First-principles data

Crystal & Symmetry & Case & Theory & Remark & Result \\
\hline
gaseous FeI(CO)4 & - & name: tetracarbonyliodoiron & r2SCAN-D4//ωB97X-D3(BJ) & not checked against measurements & vertical IP 8.20 eV; adiabatic IP 8.21 eV \\
gas-phase reaction [Be(NEt2)2]2 → 2 Be(NEt2)2 & - & - & ωB97M-V//PBE0-D3(BJ) & not checked against measurements & ΔH$_{diss}$ at 298 K 207.9 kJ/mol; reaction free energy at 298 K and 1 bar 131 kJ/mol; reaction free energy at 500 K and 1 bar 79 kJ/mol; reaction free energy at 700 K and 1 bar 28 kJ/mol \\
pristine NiSi(010) in the Pnma setting with b as the smallest lattice parameter & - & Si atom (in FSi; bonded to F, and to Ni and 2 Si of the surface) of reacted SiF2 (split into FSi (on Ni and Si) and F (on Si)), adsorbed at a surface density of 0.89 × 10¹⁴ per cm² & PBEsol ΔSCF on r2SCAN+rVV10 geometries & its lab check passed, but had no case like this; the thin slab distorts; the surface is metastable, as it has a lower form; other products may be lower & Si 2p3/2 XPS peak position on a Fermi-referenced binding-energy scale calibrated with one measured line 100.10 eV; Si 2p3/2 core-level shift with respect to the substrate line 0.33 eV \\
bare (110) face of tungsten & - & reaction SiMe3(NHSiMe3) → hmds* + H* (by N-H scission; SiMe3(NHSiMe3) = hexamethyldisilazane), A = 1.13 nm² per cell & optB88-vdW//r2SCAN+rVV10 & r2SCAN+rVV10 missed its lab check on barriers & energy barrier with respect to the adsorbed state 0.73 eV; TS energy relative to separated reactants -0.03 eV \\
Si(100)-(2×1):H with one H per dimer atom & - & reaction Si-H* + HfI4 → Si-I* + HfHI3, 1.18 nm² supercell, gas pressure 10 Pa & transition-state theory on HSE06-D3(BJ)//r2SCAN+rVV10 & not checked against measurements & activation energy from the local Arrhenius slope for gaseous product desorption at 250 °C 1.21 eV; base-10 logarithm of the product desorption rate constant in s⁻¹ at 250 °C 6.5 \\
L12 ScIr$_{3}$ & No. 221 & r²SCAN geometry & HSE06 + Boltzmann transport with a constant relaxation time & the same calculation in r2SCAN missed its lab check on Hall coefficients for a constant mean free path & 295 K ordinary Hall coeff. (low field, − for electrons, + for holes) 1.49 ×10⁻¹⁰ m³/C \\
gas-phase dissociation Cu(hfac)(vtms) → Cu(vtms) + hfac & - & hfac: hexafluoroacetylacetonato, vtms: vinyltrimethylsilane & ωB97M-V//ωB97X-D3(BJ) & not checked against measurements & BDE(0 K) 5.15 eV \\
bare CoSi$_{2}$(111) slab whose topmost trilayer is Si–Co–Si & - & surface Co atom (bonded to 7 Si, and to 2 C of the adsorbate; 0.2 Å below the adsorbate-free surface's top heavy atom) beside intact adsorbed hexafluoroacetylacetone (enol), adsorbed at a surface density of 0.91 × 10¹⁴ per cm² & r2SCAN on r2SCAN+rVV10 geometries & - & ground-state Bader charge of Co -0.63 e; Q$_{Bader}$ of Co (final state, incl. core-hole charge) -0.44 e \\
Y adatom on free-standing 1H-WS$_{2}$ monolayer with a W monovacancy & - & - & RPBE on r2SCAN+rVV10 geometries & the same calculation in r2SCAN+rVV10 missed its lab check & binding energy at the most stable site, relative to the free atom (positive = bound) 8.86 eV; relative energy of the permeation transition state (reference: isolated atom) -5.48 eV; ΔE at the most stable site, relative to an adatom on the defect-free sheet -7.63 eV; energy of the penetration transition state referenced to the adatom on the pristine sheet -4.25 eV \\
N-site Pd substitutional in a freestanding hexagonal BN sheet & - & - & r2SCAN+rVV10 with spin–orbit coupling & such values missed their lab check & transition level ε(0/+1) measured from the VBM 1.79 eV; Fermi-level position of the +1/0 charge-state transition, with the vacuum level as zero -4.25 eV; transition level ε(-1/0) measured from the VBM 4.47 eV; Fermi-level position of the 0/-1 charge-state transition, with the vacuum level as zero -1.57 eV \\
rhombohedral ZnInGaO$_{4}$ & No. 160 & Li$_\text{Ga}$ center, ordered approximant, -2 charged defect, excl. free-carrier scattering, directional avg. & HSE06 (partly with r2SCAN force constants) + T-matrix and Boltzmann transport & the same calculation in r2SCAN missed its lab check on dopants that give free carriers; the defect's scattering is probably a little low; the real, disordered material conducts heat much less well & κ$_{L}$ at 300 K with 1 × 10¹⁷ defects/cm³ 25.4 W/(m K); lattice thermal conductivity (LTC) with 1 × 10^18 defects/cm^3 at T = 300 K 25.3 W/(m K); k$_{L}$ (300 K, defect conc. 1e19 cm⁻³) 24.8 W/(m K); lattice heat conductivity for 1 × 10²⁰ defects per cubic centimetre at 300 K 21.6 W/(m K); lattice part of the thermal conductivity at 300 K with 1 × 10²¹ defects per cm³ 12.9 W/(m K) \\
clean TiN(100) & - & reaction MoO2Cl2 → MoO2Cl* + Cl* at a full inhibitor layer of thiophene (bound by thiophene → C4H3S* + ½ H2; 3.9 per nm²), less one molecule per cell,, 1.78 nm² supercell, gas pressure 10 Pa & transition-state theory on optB88-vdW//r2SCAN+rVV10 & not checked against measurements; its electronic state is in doubt; the inhibitors move aside, over an unknown barrier; the product can fall back, so it assumes a further step that takes 1 s; with estimated vibrations & log10(net TOF / s⁻¹) at 250 °C, without competing reactions -3.3; log10(net TOF / s⁻¹) at 400 °C, without competing reactions -2.3; log10(net TOF / s⁻¹) at 550 °C, without competing reactions -1.7 \\